DFT results

Task: estimate the r2SCAN+rVV10 result for a PbBrF (001)/PrOBr (001) junction.
Answer: work of separation (WoS) 0.420 J m⁻², smallest cross-interface atomic separation 3.50 Å and interface dipole -0.0892 eV

Task: estimate the r2SCAN+rVV10 result for a Pt (111)/Co2B (101) junction.
Answer: work of separation (WoS) 4.60 J m⁻², smallest cross-interface atomic separation 2.09 Å and work function of the film minus that of the substrate 1.30 eV

Q: What does r2SCAN+rVV10 give for F-43m ZnTe(110) on Immm CsS(101), fit 2?
A: The work of separation (WoS) is 0.144 J m⁻², the smallest cross-interface atomic separation is 3.85 Å and the interface dipole is 0.870 eV.

Q: What does r2SCAN+rVV10 give for a MgCl2 (0001)/Sc2S3 (001) junction?
A: The work of separation (WoS) is 0.210 J m⁻², the smallest cross-interface atomic separation is 3.13 Å and the interface dipole is -0.533 eV.

Task: estimate the r2SCAN+rVV10 result for a Cu2SnTe3 (101)/Cu (111) junction.
Answer: work of separation (WoS) 1.56 J m⁻², smallest cross-interface atomic separation 2.46 Å and work function of the film minus that of the substrate -0.432 eV

Q: What does r2SCAN+rVV10 give for a PbClF (001)/As2Te3 (100) junction?
A: The work of separation (WoS) is 0.216 J m⁻², the smallest cross-interface atomic separation is 3.49 Å and the interface dipole is 0.209 eV.

Q: What does r2SCAN+rVV10 give for P42/mnm MoO2(001) on Pnma TiSi(210)?
A: The work of separation (WoS) is 2.64 J m⁻², the smallest cross-interface atomic separation is 1.74 Å and the work function of the film minus that of the substrate is -0.167 eV.

Task: estimate the r2SCAN+rVV10 result for an AlP (110)/ZnSnF6 (01-12) junction.
Answer: work of separation (WoS) 1.05 J m⁻², smallest cross-interface atomic separation 1.79 Å and interface dipole -1.42 eV

Q: What does r2SCAN+rVV10 give for a Nb3Se4 (10-10)/CdAs2O6 (10-10) junction (remark: this method failed a lab check: work of separation)?
A: The work of separation (WoS) is 1.95 J m⁻².

Task: estimate the r2SCAN+rVV10 result for a KMgF3 (100)/Pb2ZrTiO6 (110) [perovskite (100)] junction.
Answer: work of separation (WoS) 1.62 J m⁻², smallest cross-interface atomic separation 2.10 Å and interface dipole -1.33 eV

Task: estimate the r2SCAN+rVV10 result for a MgO (100)/Sm2O2Te (103) junction.
Answer: work of separation (WoS) 0.729 J m⁻², smallest cross-interface atomic separation 2.06 Å and interface dipole -0.865 eV

Task: estimate the r2SCAN+rVV10 result for a RbBr (100)/BaTe (100) junction.
Answer: work of separation (WoS) 0.489 J m⁻², smallest cross-interface atomic separation 3.43 Å and interface dipole -0.799 eV

Task: estimate the r2SCAN+rVV10 result for an Ag (111)/Ti2C (100) junction, fit 3.
Answer: work of separation (WoS) 2.11 J m⁻², smallest cross-interface atomic separation 2.34 Å and work function of the film minus that of the substrate 0.620 eV

Q: What does r2SCAN+rVV10 give for Cmcm CaSO4(100) on P63/mmc InSe(0001)?
A: The work of separation (WoS) is 0.227 J m⁻², the smallest cross-interface atomic separation is 3.14 Å and the interface dipole is 0.0396 eV.

Q: What does r2SCAN+rVV10 give for Im-3m Ta(110) on Pnma Ni2Si(101)?
A: The work of separation (WoS) is 4.94 J m⁻², the smallest cross-interface atomic separation is 2.38 Å and the work function of the film minus that of the substrate is -0.0635 eV.

Q: What does r2SCAN+rVV10 give for R3m GeTe(11-20) on Pa-3 MgTe2(100)?
A: The work of separation (WoS) is 0.284 J m⁻², the smallest cross-interface atomic separation is 2.70 Å and the interface dipole is -0.120 eV.

Task: estimate the r2SCAN+rVV10 result for a cubic HfO2 (110)/cubic ZrO2 (110) junction, fit 2.
Answer: work of separation (WoS) 3.77 J m⁻², smallest cross-interface atomic separation 2.07 Å and interface dipole 0.229 eV

Q: What does r2SCAN+rVV10 give for a ZnO (11-20)/La4Ti3O12 (10-14) junction?
A: The work of separation (WoS) is 1.50 J m⁻², the smallest cross-interface atomic separation is 1.96 Å and the interface dipole is 1.24 eV.

Q: What does r2SCAN+rVV10 give for P-3m1 La2O3(0001) on F-43m CdTe(100)?
A: The work of separation (WoS) is 0.447 J m⁻², the smallest cross-interface atomic separation is 2.27 Å and the interface dipole is -0.889 eV.

Task: estimate the r2SCAN+rVV10 result for Hf(0001) on Sc2O3(110) (bixbyite structure) (remark: this method failed a lab check: a work of adhesion's change between two substrates).
Answer: interfacial cleavage energy 1.86 J m⁻², adhesion energy W_ad (capped at twice the metal's surface energy) 1.86 J m⁻² and contact angle θ 98.1 degrees

Task: estimate the r2SCAN+rVV10 result for a Zr (0001)/PtGe (001) junction, fit 3.
Answer: work of separation (WoS) 3.61 J m⁻², smallest cross-interface atomic separation 2.62 Å and work function of the film minus that of the substrate -0.407 eV

Q: What does r2SCAN+rVV10 give for R-3 NaBiO3(0001) on R-3c Al2O3(0001)?
A: The work of separation (WoS) is 1.28 J m⁻², the smallest cross-interface atomic separation is 1.92 Å and the interface dipole is -2.43 eV.

Task: estimate the r2SCAN+rVV10 result for a NaCl (100)/CdP2 (100) junction.
Answer: work of separation (WoS) 0.268 J m⁻², smallest cross-interface atomic separation 2.87 Å and interface dipole -0.842 eV

Task: estimate the r2SCAN+rVV10 result for an Ir (110)/YGe3 (010) junction.
Answer: work of separation (WoS) 4.87 J m⁻², smallest cross-interface atomic separation 2.53 Å and work function of the film minus that of the substrate 2.37 eV

Q: What does r2SCAN+rVV10 give for a MoP (0001)/AlN (0001)A junction, fit 3 (remark: this method failed a lab check: work of separation)?
A: The work of separation (WoS) is 4.05 J m⁻².

Q: What does r2SCAN+rVV10 give for a Li2S (110)/AgInS2 (110) junction?
A: The work of separation (WoS) is 1.12 J m⁻², the smallest cross-interface atomic separation is 2.38 Å and the interface dipole is -1.13 eV.

Task: estimate the r2SCAN+rVV10 result for a BaSiN2 (010)/GdScO3 (100) junction.
Answer: work of separation (WoS) 0.719 J m⁻², smallest cross-interface atomic separation 2.59 Å and interface dipole -1.75 eV

Q: What does r2SCAN+rVV10 give for a GaAs (110)/Li2S (110) junction?
A: The work of separation (WoS) is 1.12 J m⁻², the smallest cross-interface atomic separation is 2.46 Å and the interface dipole is 1.35 eV.

Task: estimate the r2SCAN+rVV10 result for Fm-3m LiBr(100) on R-3m La2GeI2(0001).
Answer: work of separation (WoS) 0.202 J m⁻², smallest cross-interface atomic separation 3.51 Å and interface dipole 0.290 eV

Task: estimate the r2SCAN+rVV10 result for a TiN (100)/Ta (110) junction, fit 3.
Answer: work of separation (WoS) 2.82 J m⁻², smallest cross-interface atomic separation 2.13 Å and work function of the film minus that of the substrate -2.13 eV

Task: estimate the r2SCAN+rVV10 result for a TiTe2 (0001)/CaMg2Bi2 (0001) junction (remark: this method failed a lab check: work of separation).
Answer: work of separation (WoS) 0.506 J m⁻²

Q: What does r2SCAN+rVV10 give for Ia-3 Lu2O3(100) on I-42m Zr3GeO8(001)?
A: The work of separation (WoS) is 2.05 J m⁻², the smallest cross-interface atomic separation is 2.13 Å and the interface dipole is -0.166 eV.